Simulation summary

In<sub>2</sub>GaBNP<sub>3</sub> (P1, #1) | WC (remark: doubtful: it includes the strain energy of another functional's geometry) | mixing energy relative to Ga<sub>3</sub>BNP<sub>3</sub> and In<sub>3</sub>BNP<sub>3</sub> in the Cm structure -5.849 meV atom⁻¹